* C_Si at the coincidence-site interface between C54 TiSi2(001) and 3C-SiC(111) terminated by Si, replacing Si at a distance of 2.0 Å from the interface plane, one solute per 0.59 nm², 3:7 surface-cell ratio, relative rotation 10.7°, SiC under 1.6% and 1% strain, lattice constants a < b < c: DFT-r2SCAN (remark: not checked against measurements; an idealized interface, with no sites tried inside the SiC; the solute relaxes over 1 Å off that site) segregation energy from its most stable form, off the lattice sites beside an empty Si site, in bulk TiSi2 (negative if bound) -1.49 eV
* ZnO (P63mc), wurtzite structure, in tension along [10-11], other stresses relaxed: DFT-PBEsol true stress in tension at 1% strain 1.03 GPa, true stress in tension at 2.5% strain 2.72 GPa, true stress in tension at 5% strain 5.66 GPa, true stress in tension at 7.5% strain 8.78 GPa, true stress in tension at 10% strain 12.0 GPa, true stress in tension at 12.5% strain 15.2 GPa
* tetragonal rutile stannic oxide, substitutional P on the O site (P(O)), total magnetization (μB): 1 for q = +4, 0 for q = +3: DFT-HSE06 (remark: it has rearranged away from the named sites; one charge is never the lowest (negative U); the same atoms are lower as another defect; an unsure charge correction; such values missed their lab check) Franck–Condon energy E_FC in final charge state +4, from the ground-state geometry of initial charge state +3 0.55 eV, electron–phonon coupling strength (Huang–Rhys factor) in charge state +4, from the geometry of charge state +3 13, energy of the effective phonon mode at charge +4, 1D configuration coordinate for the +4/+3 transition 29 meV, energy of the effective phonon mode at charge +3, 1D configuration coordinate for the +4/+3 transition 23 meV, emission FWHM at 0 K for hole capture in charge state +3 0.44 eV
* the gas-phase insertion CrO2Cl2 + SiF2 → CrO2(SiClF2)Cl: ωB97M-V//ωB97X-D3(BJ) Eckart transmission coefficient for the highest-energy transition state at 100 °C 1, Eckart transmission coefficient for the highest-energy transition state at 200 °C 1, Eckart transmission coefficient for the highest-energy transition state at 300 °C 1, Eckart transmission coefficient for the highest-energy transition state at 400 °C 1
* Zn2SnO4 (P4122) doped to 1.5×10²¹ cm⁻³ with Ta on the Zn sublattice (6.25% of sites), periodic neutral impurity centers of point group 1, first coordination shell of 6 O, pristine r2SCAN lattice vectors, non-SOC calculation: DFT-r2SCAN (remark: not checked against measurements; its carriers are neither clearly free nor bound) theoretical mean position of the second-lowest majority-spin-channel impurity band within the gap with respect to the valence-band top 1.71 eV, theoretical minimum energy of the second-lowest majority-spin defect band within the gap, measured from the valence-band edge 1.34 eV, theoretical upper band edge of the second-lowest majority-spin defect band in the gap, relative to the valence band top 1.81 eV, fractional occupancy of the second-lowest impurity band in the band gap, majority spin 100 %, Ta projection of the second majority-spin impurity band up from the bottom of the gap 8 %, projection of the second-lowest majority-spin in-gap impurity band onto the atoms adjacent to Ta 32 %
* inward H diffusion at Pd(111), deeper penetration, 0–2.15 Å → 2.15–4.3 Å, of the weakest-bound H from a 15.1 nm⁻² layer (9 per cell), most stable site to most stable site, other adatoms kept on the surface, no tunneling correction: RPBE + harmonic transition-state theory on rescaled rev-vdW-DF2 geometries and vibrations (remark: not checked against measurements) common logarithm of the first-order rate constant (s⁻¹) at 200 °C 10.1, common logarithm of the first-order rate constant (s⁻¹) at 300 °C 10.5, common logarithm of the first-order rate constant (s⁻¹) at 400 °C 10.8
* HfZrO4 (Pc), Al on Zr's site next to W on Hf's site, polar orthorhombic phase, Hf and Zr in alternate (001) planes, charge 0, spin 1/2, about C1 symmetry, nucleus: W with 7 O at 1.91 to 2.25 Å, part of the defect and with the most spin: DFT-HSE06 (remark: transition-metal guests' couplings missed their lab check; much of the isotropic part may be the PAW potential's error; the PAW potential made test molecules' isotropic parts too large; the orbital term is left out, and may be large; the isotropic part lacks core polarization; in a test radical the isotropic part was over 25% off the all-electron value) ¹⁸³W isotropic hyperfine coupling constant -181 MHz
* freestanding (101)-oriented tetragonal ZrO2 (P42/nmc) thin film with a thickness of 6 cation layers, indices based on a 3.6 × 3.6 × 5.2 Å unit cell, no adsorbates, 1 Be_Zr + 1 V_O per 45 Å² cell, dopants at the slab center: r2SCAN on r2SCAN+rVV10 geometries (remark: not checked against measurements; the doped film is only metastable) solution energy per beryllium atom from wurtzite BeO, releasing monoclinic ZrO2 2.511 eV per Be, magnitude of the dopant-induced change in the vacuum potential step across the slab 0.29 eV
* reaction Si2H6* → 2 SiH3* on Si-terminated NbSi2(10-12) precovered with 3.9 N(CH3)2 per nm², cell cross-section 1.53 nm^2: harmonic transition-state theory on r2SCAN+rVV10//rev-vdW-DF2 (remark: the same calculation in rev-vdW-DF2 missed its lab check on clean surfaces' barriers; the layer rearranges into a higher form than its reference, and a lower one may exist; an adsorbed state may be short-lived; an earlier saddle may be higher) log10 k_fwd (s⁻¹) at 200 °C 12.0, log10 k_fwd (s⁻¹) at 300 °C 12.0, log10 k_fwd (s⁻¹) at 400 °C 11.9
* Ga vacancy near the Al2O3/As-terminated In0.5Ga0.5As(001) interface, 8.4 Å into the In0.5Ga0.5As from interface 2, lower As-terminated (001) In0.5Ga0.5As surface against Al2O3, 4 As nearest neighbours: TASK (remark: one site in one model; the same calculation in HSE06 missed its lab check) effective correlation energy U (negative for negative-U behavior), charge state -2 0.42 eV
* reaction Si2H6* + F* → SiH3SiH2* + HF* on Si-terminated MnP-type RhSi(011) (axes b < a < c) precovered with 10.1 F per nm², cell cross-section 1.58 nm^2: optB88-vdW//rev-vdW-DF2 (remark: the same calculation in rev-vdW-DF2 missed its lab check on clean surfaces' barriers; the surface itself rearranges; an adsorbed state may be short-lived; the layer has a lower arrangement that the search missed; the barrier may be too high, as the path starts above the reactants' lowest state; the layer rearranges into a lower form than its reference; may include a further rebuilding of the surface; a lower path, on which other bonds change too, may exist) E_act vs. separately adsorbed reactants 3.01 eV
* 2H-tungsten diselenide (#194), P–O complex (P(Se)–O(Se)), 2H polytype, at the measured lattice, charge -1, C3v symmetry, local vibrational mode: the 5th highest of 5, mostly of atoms other than the defect's O and P, in a phonon gap: DFT-r2SCAN maximum kinetic energy distribution (KED) fraction among the 3 tungsten atoms 2.07 Å from the defect's oxygen 0.23, kinetic energy fraction of the mode localized on the 2nd largest contributor of the 3 W neighbors at 2.07 Å from the defect O 0.22, fraction of the mode's kinetic energy on a W atom 2.07 Å from the defect's O atom (3rd largest fraction among 3 such atoms) 0.21
* the reaction CH3Cl* → CH3* + Cl* on Cu(111): harmonic transition-state theory on rev-vdW-DF2 (remark: this method missed its lab check on barriers) log10 k_fwd (s⁻¹) at 200 °C 5.9, log10 k_fwd (s⁻¹) at 300 °C 7.2, log10 k_fwd (s⁻¹) at 400 °C 8.2, log10 of the reverse rate constant in s⁻¹ at 300 °C, per site at unit coverages 0.8, log₁₀ of the surface reaction probability per collision from the gas phase at 300 °C -4.8
* cubic Dy2O3 (dysprosium(III) oxide) (#206), Pt interstitial (Pt(i)), Δμ_i = 0 for all elements, relative to the elemental phases: r2SCAN with HSE06 band edges (remark: a lower state may be missing; the guest's 4f shell is frozen; not checked against measurements) midgap formation energy 3.78 eV, most stable charge state with the Fermi level at midgap 0.00 e
* amorphous oxide of In and Zn in the atomic ratio 2:1, H atom (of a hydroxyl; nearest O at 0.971 and 2.13 Å; its O has In at 2.25 Å (which has 5 O), In at 2.29 Å (6 O), In at 2.32 Å (6 O)) at interstitial H (charge +1; as a hydroxyl; nearest metals Zn at 2.4 Å, In at 2.6 Å, Zn at 2.8 Å, In at 2.9 Å and In at 2.9 Å): DFT-r2SCAN (remark: such values missed their lab check, which had only other elements; a learned potential made the glass) electric quadrupole coupling constant C_Q of the ²H nucleus 0.279 MHz, EFG asymmetry parameter η 0.08
* cubic Mo3Al (#223), Li diffusing by the vacancy mechanism, Mo sublattice, paired with V_Mo, rich limits at the elemental references or the onset of spontaneous vacancy formation, other compounds not considered: DFT-r2SCAN (remark: this method missed its lab check; an upper bound; diffusion in real samples may be far faster) activation energy of diffusion with equilibrium vacancies, Mo-rich 6.02 eV, activation energy of diffusion with equilibrium vacancies, Al-rich 5.67 eV